We ran r²SCAN+U+rVV10 on CoFeO2(OH)2 (space group Pmc21, orthorhombic) and found that its magnetic moment per atom is 0.00 μB/atom.

When spinel Lu2MgSe4 (gap: HSE06, wavelength: 589, thickness: 500) is calculated with r²SCAN+rVV10 with independent particles and HSE06's gap, at long wavelengths, the index of refraction n(λ → ∞) at the independent-particle level is 2.41 and the Δn(ω→0) in the IPA is 0.000.